First-principles data

| Formula | Case | Method | Remark | Result |
|---|---|---|---|---|
| β-Si<sub>3</sub>N<sub>4</sub>(0001) with F and NH coverages of 6.0 and 6.0 nm⁻² | etch step (*N)SiF3 + HF(g) + H2O(g) → *NH + H2O(g) + SiF4(g) (HF breaking the last Si-N back bond, with H2O as the proton's relay; once the site has reacted with 2 HF), simulation cell of 1.50 nm² | HSE06-D3(BJ)//r2SCAN+rVV10 | r2SCAN+rVV10 missed its lab check on barriers | energy barrier from the adsorbed reactants to the transition state 1.34 eV; TS energy relative to isolated reactants 0.38 eV; reverse barrier height measured from the adsorbed product state 1.83 eV |
| otherwise H-terminated diamond (111) surface | reaction H(g) + NH2* → NH* + H2(g) (abstraction by a radical) at a surface C atom, H bonded to a neighbouring C, A = 0.88 nm² per cell | RPBE//r2SCAN+rVV10 | r2SCAN+rVV10 missed its lab check on barriers | activation barrier from the adsorbed state 0.21 eV; E<sub>TS</sub> relative to separated reactants 0.28 eV; activation energy of the reverse reaction starting from the adsorbed products 0.67 eV; effective energy barrier including the desorption step (largest climb from any state to any later state) 0.28 eV |
| six-coordinate site of α-AlF<sub>3</sub>(01-12) | ligand transfer F* + Sn(acac)2 → acac* + SnF(acac), which hands acac to a top Al atom (originally bonded to 6 F), surface area of 1.92 nm² per cell | rev-vdW-DF2//r2SCAN+rVV10 | r2SCAN+rVV10 missed its lab check on barriers; a lower path may exist; the saddle may be that of another motion | activation energy from an intermediate 1.11 eV; transition state energy with respect to the separated reactants -0.95 eV; E<sub>a</sub>,rev (from the adsorbed products) 2.35 eV |
| alpha-cristobalite SiO<sub>2</sub> (101) surface, single silanol coverage 4.9 /nm² | reaction O-As(OEt)2* + Sb(SiMe3)3 → O-As(OEt)(Sb(SiMe3)2)* + SiMe3(OEt) (ligand swap with a co-reactant; following O-H* + As(OEt)3 → O-As(OEt)2* + EtOH; the grafted As is bonded to one O of the surface), A = 1.63 nm² per surface cell | RPBE//r2SCAN+rVV10 | not checked against measurements | activation barrier from the adsorbed state 2.33 eV; E<sub>TS</sub> relative to separated reactants 2.57 eV; activation energy of the reverse reaction starting from the adsorbed products 2.61 eV; effective energy barrier including the desorption step (largest climb from any state to any later state) 2.57 eV |
| 2×1-reconstructed Ge(001), otherwise H-terminated | reaction AsH2* + H* → AsH* + H2(g) (elimination from an adsorbed fragment; the group's H leaves with the other site's H) at the two atoms of one dimer (Ge-AsH2 and Ge-H), A = 2.56 nm² per surface cell | HSE06-D3(BJ)//r2SCAN+rVV10 | not checked against measurements | barrier height 1.80 eV; effective energy barrier including the desorption step (largest climb from any state to any later state) 1.80 eV |
| H-covered 4H-SiC(11-20) | reaction Al(CH3)3(g) + H* → Al(CH3)2* + CH4(g) (exchange with a surface group; the two bonds swap partners) at a surface Si atom, 1.07 nm² cell | r2SCAN+rVV10 | not checked against measurements | E<sub>a</sub> (from the adsorbed state) 1.63 eV; TS energy relative to isolated reactants 0.97 eV; E<sub>a</sub>,rev (from adsorbed products) 1.35 eV; overall E<sub>a</sub> (max. rise from any state to a later state, incl. desorption) 1.63 eV |
| monoclinic HfO<sub>2</sub>(001) hydroxylated to 7.6 bridging OH/nm² | reaction O-AlMeCl* + H2O → O-AlCl(OH)* + CH4 (co-reactant's ligand exchange; following O-H* + AlMe2Cl → O-AlMeCl* + CH4; the grafted Al is bonded to two O and one OH of the surface), in-plane supercell area of 1.06 nm² | HSE06-D3(BJ)//r2SCAN+rVV10 | r2SCAN+rVV10 missed its lab check on barriers; the barrier may be largely the molecule's release from another site | E<sub>a</sub> (from the adsorbed state) 1.12 eV; TS energy relative to isolated reactants 0.10 eV; E<sub>a</sub>,rev (from adsorbed products) 1.85 eV |
| GaAs(110), with one OH on each top Ga and one H on each top As | reaction O-H* + Si2Cl6 → O-Si(SiCl3)Cl2* + HCl (first ligand exchange; SiCl3 = trichlorosilyl), 1.35 nm² cell | rev-vdW-DF2//r2SCAN+rVV10 | r2SCAN+rVV10 missed its lab check on barriers; a lower path may exist | activation barrier from the adsorbed state 0.10 eV; E<sub>TS</sub> relative to separated reactants -0.38 eV; activation energy of the reverse reaction starting from the adsorbed products 0.62 eV; effective energy barrier including the desorption step (largest climb from any state to any later state) 0.21 eV |
| TiN(111), with a full layer of NH in the places of the next N | reaction N-H* + Si2Cl6 → N-Si(SiCl3)Cl2* + HCl (first ligand exchange; SiCl3 = trichlorosilyl), 0.93 nm² cell | r2SCAN+rVV10 | this method missed its lab check on barriers; a lower path may exist | activation barrier from the adsorbed state 1.38 eV; E<sub>TS</sub> relative to separated reactants 0.85 eV; reverse barrier from an intermediate 0.96 eV; effective energy barrier including the desorption step (largest climb from any state to any later state) 1.38 eV |
| H/Si(100)-(2×1) with one H at each end of every dimer | reaction Si-H* + Si(OEt)4 → Si-OEt* + SiH(OEt)3 (ligand's swap with surface hydrogen), in-plane supercell area of 1.18 nm² | rev-vdW-DF2//r2SCAN+rVV10 | not checked against measurements; a lower path may exist | E<sub>a</sub> (from the adsorbed state) 1.28 eV; TS energy relative to isolated reactants 0.68 eV; E<sub>a</sub>,rev (from adsorbed products) 0.84 eV; overall E<sub>a</sub> (max. rise from any state to a later state, incl. desorption) 1.28 eV |
| monoclinic ZrO<sub>2</sub>(001) hydroxylated to 7.5 bridging OH/nm² | reaction O-AlMe(OiPr)* + H2O → O-Al(OH)(OiPr)* + CH4 (co-reactant's ligand exchange; following O-H* + AlMe2(OiPr) → O-AlMe(OiPr)* + CH4; the grafted Al is bonded to two O and one OH of the surface), in-plane supercell area of 1.07 nm² | r2SCAN+rVV10 | this method missed its lab check on barriers | E<sub>a</sub> (from the adsorbed state) 0.85 eV; TS energy relative to isolated reactants -0.19 eV; E<sub>a</sub>,rev (from adsorbed products) 1.07 eV |
| Si<sub>0.5</sub>Ge<sub>0.5</sub>(100)-(2×1):H (one H per dimer atom) | etch step (*Ge)(*Si)(*SiH)GeF + HF(g) → (*Ge)(*Si)GeF2 + *SiH2 (HF breaking the Ge-Si dimer bond), at the reacting Ge, whose initial neighbours F, Si, Si and Ge sit at 1.77, 2.40, 2.46 and 2.44 Å, with cleavage of the 2.46 Å bond, lateral cell area 1.22 nm² | rev-vdW-DF2//r2SCAN+rVV10 | r2SCAN+rVV10 missed its lab check on barriers; one random arrangement of the alloy | energy barrier from the adsorbed reactants to the transition state 1.50 eV; TS energy relative to isolated reactants 0.97 eV; reverse barrier height 1.66 eV |
| (100) surface of LiF | ligand transfer F* + SiH2Cl2 → Cl* + SiH2FCl, which hands Cl to a top Li atom (originally bonded to 5 F), surface area of 1.18 nm² per cell | r2SCAN+rVV10 | this method missed its lab check on barriers; a higher saddle may lie on the way; a lower path may exist; the saddle may be that of another motion | intrinsic activation energy (relative to the adsorbed reactant) 1.05 eV; transition state energy with respect to the separated reactants 0.70 eV; E<sub>a</sub>,rev (from the adsorbed products) 1.29 eV; overall activation barrier including product desorption (maximum energy increase from any state to a subsequent one) 1.05 eV |
| AlN(0001) surface with spectator H adatoms away from the reaction site | reaction GaCl(g) + NH2* → NH(GaHCl)* (insertion in a surface bond) at a surface Al atom, θ(H) = 3/4, H adsorbed on a neighbouring Al atom, in-plane cell area 1.00 nm² | rev-vdW-DF2//r2SCAN+rVV10 | not checked against measurements; a lower path may exist; the surface rearranged as it relaxed | activation barrier from the adsorbed state 2.48 eV; E<sub>TS</sub> relative to separated reactants 0.42 eV |
| a-Si<sub>2</sub>N<sub>2</sub>O with coverages of 1.7 nm⁻² for NH<sub>2</sub>, 3.4 nm⁻² for OH and 3.4 nm⁻² for NH | etch step (*NH)2(*O)Si(OH) + H2O(g) + H2O(g) → (*NH)2Si(OH)2 + *OH + H2O(g) (H2O breaking the Si-O back bond, with a second H2O as the proton's relay), fourfold-coordinated Si, initially 1.62/1.66 Å from its O neighbors and 1.70/1.73 Å from its N neighbors, 1.66 Å bond dissociates, 1.18 nm² simulation cell | rev-vdW-DF2//r2SCAN+rVV10 | r2SCAN+rVV10 missed its lab check on barriers; its edge-sharing tetrahedra may be unusually reactive; one patch of a glass that a learned potential made; one site of one small amorphous model; the surface is metastable, as it has a lower form | energy barrier from the adsorbed reactants to the transition state 2.23 eV; TS energy relative to isolated reactants 0.83 eV; reverse barrier height measured from the adsorbed product state 1.77 eV |
| pristine GaN(10-10) | etch step (*N)2(*NH)GaF → the surface without it + GaF(g) (GaF leaving; once the site has reacted with 1 HF), simulation cell of 0.99 nm² | rev-vdW-DF2//r2SCAN+rVV10 | not checked against measurements; a spin crossing wasn't calculated; it's only for a move to another site; the saddle may be that of another motion | ΔE‡ 3.36 eV; reverse barrier height measured from the adsorbed product state 0.10 eV; overall E<sub>a</sub> (max. rise from any state to a later one, incl. desorption) 5.76 eV |
| clean InP(001)-2×4 reconstruction with mixed dimers | reaction GeH4(g) → GeH3* + H* (dissociative adsorption; GeH3 goes to the In atom and H to the P atom) at the two atoms of one dimer (bare In and bare P), in-plane supercell area of 2.77 nm² | r2SCAN+rVV10 | this method missed its lab check on barriers | E<sub>a</sub> (from the adsorbed state) 0.97 eV; TS energy relative to isolated reactants 0.64 eV; activation barrier for the reverse reaction 1.54 eV; maximum cumulative rise in energy from any state to a later one on the reaction profile, net of any dips 0.97 eV |
| amorphous phase of TiO<sub>2</sub> | reaction Ti-O + H2S → Ti-SH + H-O of one molecule with one Ti-O bond, scission of a representative 2.17 Å bond, with 6 O around the attacked titanium and 3 Ti around the leaving oxygen, whose other bonds lie 102° and 112° from it | r2SCAN+rVV10 | barely checked against measurements; a learned potential made the glass; other bonds change too; probably about 0.2 eV too low, to judge by coupled cluster on molecules; the search is unsure in glasses with a metal; next to no barrier is left with zero-point energy; the attacked bond doesn't fully break | transition-state energy above the molecule's lowest state beside the bond 0.11 eV |
| clean (111) surface of Al | reaction C5H5* → C5H4* + H* (ligand's decomposition on a metal; following CpH → C5H5* + H), A = 1.10 nm² per surface cell | rev-vdW-DF2//r2SCAN+rVV10 | a lower path may exist | barrier height 2.01 eV; activation energy of the reverse reaction 1.12 eV |
| a-SiCN:H with 21 at.% H (modeled as Si<sub>46</sub>N<sub>32</sub>C<sub>26</sub>H<sub>28</sub>) | reaction Si-C + HCl → Si-Cl + H-C of one molecule with one Si-C bond, reaction at the bond whose TS lies lowest of those examined | r2SCAN+rVV10 | barely checked against measurements; the glass is a bond-switching model; this glass's gap and easiest reactions may be those of defects; probably about 0.2 eV too low, to judge by coupled cluster on molecules; the molecule may have easier ways to react | transition-state energy above the molecule's lowest state beside the bond 1.01 eV |
| InN(0001) surface with spectator H adatoms away from the reaction site | reaction AlCl3(g) + NH2* → NH(AlCl2)* + HCl(g) (exchange with a surface group; the two bonds swap partners) at a surface In atom, θ(H) = 3/4, H adsorbed on a neighbouring In atom, in-plane cell area 1.30 nm² | HSE06-D3(BJ)//r2SCAN+rVV10 | not checked against measurements; a higher saddle may lie on the way; other bonds change too; the saddle covers only a later part of the step; the saddle may be that of another motion; the surface rearranged as it relaxed | activation barrier relative to an intermediate 2.76 eV; E<sub>TS</sub> relative to separated reactants -0.68 eV; effective energy barrier including the desorption step (largest climb from any state to any later state) 2.99 eV |
| InSb(110) clean surface | reaction CBr4(g) → CBr3* + Br* (dissociative adsorption; CBr3 goes to the Sb atom and Br to the In atom) at two bonded surface atoms (bare In and bare Sb), A = 1.80 nm² per surface cell | rev-vdW-DF2//r2SCAN+rVV10 | r2SCAN+rVV10 missed its lab check on barriers; its electronic state is in doubt | activation barrier relative to an intermediate 0.57 eV; E<sub>TS</sub> relative to separated reactants -0.13 eV; activation energy of the reverse reaction 1.88 eV |
| amorphous phase of InGaZnO<sub>4</sub> | reaction Ga-O + H2O → Ga-OH + H-O of one molecule with one Ga-O bond, at a typical 1.87 Å Ga–O bond (attacked Ga with CN = 5 to O, leaving O bound to 1 Ga + 2 Zn + 1 In, angles 103°, 106° and 131° to the bond) | rev-vdW-DF2 on r2SCAN+rVV10 geometries | barely checked against measurements; a learned potential made the glass; other bonds change too; probably about 0.2 eV too low, to judge by coupled cluster on molecules; the search is unsure in glasses with a metal; includes the molecule's move from another atom, where it may react more easily; the attacked bond doesn't fully break | transition-state energy above the molecule's lowest state beside the bond 1.25 eV |
| (0001) surface of LaF<sub>3</sub> | ligand transfer F* + SiF2Cl2 → Cl* + SiF3Cl, which hands Cl to a top La atom (originally bonded to 9 F), surface area of 1.33 nm² per cell | RPBE//r2SCAN+rVV10 | r2SCAN+rVV10 missed its lab check on barriers; a higher saddle may lie on the way; other bonds change too | intrinsic activation energy (relative to the adsorbed reactant) 0.16 eV |
| otherwise clean GaN(10-10) with one Si placed in the nearest top site of like kind that is not bonded to the site | reaction CH3* + H* → CH4(g) (recombinative desorption) at two bonded surface atoms (Ga-CH3 and N-H), A = 1.32 nm² per surface cell | rev-vdW-DF2//r2SCAN+rVV10 | r2SCAN+rVV10 missed its lab check on barriers | barrier height 2.33 eV; activation energy of the reverse reaction starting from the adsorbed products 1.02 eV |
| hydroxylated β-Ga2O3(010), with 5.8 terminal OH and 5.8 bridging OH per nm² | reaction O-H* + AlMe3 → O-AlMe2* + CH4 (first ligand exchange), 1.37 nm² cell | RPBE//r2SCAN+rVV10 | r2SCAN+rVV10 missed its lab check on barriers | activation barrier from the adsorbed state 0.51 eV; E<sub>TS</sub> relative to separated reactants 0.24 eV; activation energy of the reverse reaction starting from the adsorbed products 1.96 eV |
| amorphous Al2O3 with 7.2 F per nm² | etch step HCl(g) → Cl (on 1 Al) + H (on 1 O), with the surface's O-Al and O-Al parted (HCl splitting its H-Cl bond, starting over Al and O), 1.11 nm² cell | RPBE//r2SCAN+rVV10 | not checked against measurements; a lower path may exist; a surface atom is also pulled from its site; one patch of a glass that a learned potential made; the surface is metastable, as it has a lower form | energy barrier from the adsorbed reactants to the transition state 0.48 eV; TS energy relative to isolated reactants 0.21 eV; reverse barrier height 1.17 eV |
| hydroxylated wurtzite ZnO(0001), with 5.6 bridging OH per nm² | reaction OH* + N2H4 → NHNH2* + H2O (surface group's replacement), 1.08 nm² cell | ωB97M-V//r2SCAN+rVV10 | not checked against measurements; a more strongly bound state lies off this path; the polar slab has an unscreened field; the product isn't quite the equation's | activation barrier from the adsorbed state 0.29 eV; effective energy barrier including the desorption step (largest climb from any state to any later state) 1.23 eV |
| otherwise H-passivated Ge(110) surface | reaction Cl* + H* → HCl(g) (recombinative desorption) at two top atoms that face each other across a trough (Ge-Cl and Sn-H), A = 1.36 nm² per surface cell | HSE06-D3(BJ)//r2SCAN+rVV10 with a ωB97M-V cluster correction | r2SCAN+rVV10 missed its lab check on barriers; no saddle was found | barrier height 2.53 eV |